Calculated properties

When gaseous TiF2(OH) (name: difluoro(hydroxo)titanium) is calculated with ωB97X-D3(BJ), the ZPE correction is 0.445 eV, the lowest harmonic vibrational frequency is 107 cm-1 and the maximum harmonic wavenumber ν̃_max is 4002 cm-1.
We ran optB86b-vdW on antiparallel bilayer HfSe2 with eclipsed interfacial anions (AbC CbA stacking) (8 GPa out-of-plane compression, bottom-to-top site notation, anions capitalized) (remark: not checked against measurements; sensitive to the choice of valence shells) and found that its total energy (enthalpy) minus that of the AbC AcB stacking is 349.04 meV per unit cell and its vertical distance between the nearest atomic planes of adjacent layers is 3.043 angstrom.
We ran LAK on r2SCAN geometries on an In atom (with a share of the trapped electrons; neighbours O at 2.06, 2.14 and 2.25 Å; nearest metal Ga at 2.68 Å; 2.27 Å from the defect) at an O vacancy (charge 0; the missing O was bonded to 1 In, 1 Ga and 2 Zn; nearest metals Ga at 1.8 Å, In at 2.3 Å, Zn at 2.5 Å, Zn at 2.5 Å and Zn at 3.2 Å) in glassy InGaZnO4 (remark: such values missed their lab check, which had only other elements; a learned potential made the glass) and found that its nuclear quadrupole interaction constant C_Q(¹¹⁵In) is -429 MHz and its asymmetry parameter η of the electric field gradient tensor is 0.44.
We ran r2SCAN+rVV10//rev-vdW-DF2 on the reaction CCC(C)O* → CCO* + C2* on Mo(321) (remark: not checked against measurements) and found that its reaction energy for separately adsorbed reactants and products is -0.58 eV.
We ran r2SCAN + T-matrix and Boltzmann transport on O-site H in MgO (magnesium monoxide) (defects of charge +1 at 1 × 10²⁰ cm⁻³, no scattering by free electrons or holes) (remark: this method missed its lab check on dopants that give free carriers; the defect's scattering is probably a little low) and found that its lattice thermal conductivity κL at 300 K for a boundary mean free path of 20 nm is 18.1 W/m-K, its lattice thermal conductivity κL at 300 K for a boundary mean free path of 100 nm is 29.4 W/m-K and its lattice thermal conductivity κL at 300 K for a boundary mean free path of 1000 nm is 40.1 W/m-K.
When polar o-ZrO2 with 6.25% of the cations replaced by Y and 1.56% of the O sites left vacant as compensation (film orientation (001), biaxial strain -2%, one Zr30Y2O63 SQS, switching path: uniform, polar ↔ spacer layer swap) is calculated with HSE06 on r2SCAN+rVV10 geometries (remark: not checked against measurements), the polarisation switching barrier is 34.5 meV per formula unit.
When the aqueous cleavage of the Ge-F bond of [GeF5-F]²⁻ by acid hydrolysis with H3O⁺ (3 additional explicit water molecules, 1 M etchant, dissociative pathway) is calculated with B3LYP-D4/C-PCM (remark: this method missed its lab check), the free energy rise between the two structures that determine the ωB97M-V barrier (25 °C) is 67.4 kJ/mol.
We ran RPBE ΔSCF on r2SCAN+rVV10 geometries on a C atom (bonded to 3 H and C) of intact adsorbed BuOH on 0.25 ML O(hcp)/Ru(0001)-(2×2) (coverage = 0.99/nm2) (remark: not checked against measurements; the hole is probably overscreened in this small cell) and found that its core-level C 1s binding-energy shift (relative to C bonded to 3 H and C in gaseous BuOH, after adding the adsorbate-free surface's work function) is -0.81 eV.
When polar orthorhombic (Pca21) Hf0.5Zr0.5O2 with Si on 6.25% of the cation sites ((001) film at -2% biaxial strain, one quasi-random Hf15Zr15Si2O64 cell, single domain, axis 1 the long one and 3 along the polarization as counted from fluorite) is calculated with DFT (LDA) (remark: not checked against measurements), the C44 is 86 GPa, the C55 is 81 GPa and the C66 is 131 GPa.
When the As-B pair (As_Si–B_Si) in quartz (silicon(IV) oxide) (P3_221, No. 154) (charge -1, spin 1/2, about C1 symmetry, nucleus: B with 4 O at 1.45 to 1.49 Å, part of the defect, 2.9 Å from the atom with the most spin) is calculated with DD-PBE0 on HSE06 geometries (remark: this charge is never the stable one), the ¹¹B Fermi contact term A_iso is -8.14 MHz, the dipolar hyperfine coupling T of ¹¹B (A∥ = a_iso + 2T) is 1.84 MHz, the ¹¹B quadrupolar coupling constant CQ is -0.32 MHz and the atomic spin population (Voronoi partitioning) is -0.002 electrons.
We ran PBE0-D3(BJ)/SMD//B3LYP-D4 on the H2O2 + GeH2(GeH3)2 reaction yielding GeH2(OOH)(GeH3) + GeH4 in water (1 M in pure H2O, no dissociation, no explicit solvent waters) (remark: checked against only a few measurements) and found that its reaction free energy at 25 °C is 27.7 kJ/mol.
We ran TASK on an O vacancy with 2 added H atoms near the amorphous Al2O3/bixbyite In2O3(001) interface (at a depth of 0.1 Å in amorphous Al2O3 from interface 1) (remark: one site in one model; a metastable level in HSE06; the same calculation in HSE06 missed its lab check) and found that its thermodynamic charge transition level ε(+1/0) above the valence-band maximum of bixbyite In2O3 is 0.36 eV.
We ran PBE0-D3(BJ)//ωB97X-D3(BJ) on gas-phase abstraction from SiH2(CH3)2 by OH to form SiH2(CH2)(CH3) and H2O and found that its enthalpy of reaction at 298 K is -66.4 kJ/mol.
We ran DD-PBE0 on HSE06 geometries on O-site C in monoclinic zirconium(IV) oxide (P2_1/c, No. 14) (charge -1, spin 1/2, on the O site with 4 Zr at a mean 2.21 Å, about C1 symmetry, nucleus: Zr with 6 O at 2.10 to 2.25 Å and 1 C at 2.24 Å, 2.24 Å from the atom with the most spin) (remark: this charge is never the stable one; the isotropic part is numerically unsure by about 3 MHz; the isotropic part lacks core polarization) and found that its ⁹¹Zr isotropic hyperfine coupling constant is 10.8 MHz.
We ran r2SCAN+rVV10 on a loss peak (mostly the Si-H stretch of SiH bonded to Ge and two Si) in the infrared difference spectrum (after less before, reacting groups only, field normal to the surface, 20 cm-1 line width) of the step SiH4(g) → SiH3* + H* (at two bonded surface atoms (bare Ge and bare Ge)) on otherwise hydrogen-terminated Si(110) surface (1.3 nm² per periodic cell) (remark: not checked against measurements; this method's intensities are noisy on Si and Ge, and weak ones by twofold or more; the product may have lower forms) and found that its loss of infrared intensity per cell, expressed as that of a single line of equal height is 9.8 km/mol.
We ran r2SCAN+rVV10//rev-vdW-DF2 on the reaction AlH(CH3)* → Al(CH3)* + H* on Al-terminated θ-CuAl2(001) (remark: this method puts whole depositions too far uphill) and found that its reaction energy for separately adsorbed reactants and products is 0.33 eV.